First-principles data

| Compound | Case | Method | Remark | Result |
|---|---|---|---|---|
| Cl-covered Si(001)-2×1 | neutral C atom on Si's site, 2.36 nm² cell | r²SCAN+rVV10 | - | mean C–host bond length ⟨d⟩ at a site in the outermost atomic layer 1.98 Å; average bond distance ⟨r⟩ to the surrounding host atoms for C in the second atomic plane 1.98 Å; mean length of the C atom's bonds to the host (in the third atomic layer (between the dimer rows)) 2.02 Å; mean length of the C atom's bonds to the host (in the third atomic layer (under a dimer row)) 1.98 Å; mean length of the C atom's bonds to the host (in the fourth atomic layer (between the dimer rows)) 2.02 Å; mean length of the C atom's bonds to the host (in the fourth atomic layer (under a dimer row)) 1.98 Å |
| bare GaAs(001)-c(4×4)α | neutral C atom on As's site, 1.28 nm² slab cell | r²SCAN+rVV10 | - | mean C–host bond length ⟨d⟩ at a site in the outermost atomic layer 1.95 Å; mean length of the C atom's bonds to the host (in the second atomic layer (a fourfold site)) 2.01 Å; mean length of the C atom's bonds to the host (in the second atomic layer (a fourfold site next to two anions)) 2.05 Å; mean length of the C atom's bonds to the host (in the second atomic layer (a threefold site)) 1.97 Å; mean length of the C atom's bonds to the host (in the second atomic layer (a threefold site next to one anion)) 1.97 Å; mean length of the C atom's bonds to the host (in the fourth atomic layer) 2.01 Å |
| Ge(001) surface with a 2×1 surface unit cell and Cl termination | neutral C atom on Ge's site, 1.28 nm² slab cell | r²SCAN+rVV10 | - | mean bond length ⟨d(C–host)⟩ for C at a site in the 6th atomic layer 2.10 Å; mean length of the C atom's bonds to the host (in the ninth atomic layer) 2.10 Å |
| GaN(0001)-(2×2)-Ga_ad, clean surface | neutral C atom on N's site, 1.05 nm² slab cell | r²SCAN+rVV10 | the polar slab has an unscreened field | average bond distance ⟨r⟩ to the surrounding host atoms for C in the second atomic plane 1.95 Å; mean length of the C atom's bonds to the host (in the fourth atomic layer) 1.96 Å; mean bond length ⟨d(C–host)⟩ for C at a site in the 6th atomic layer 1.92 Å |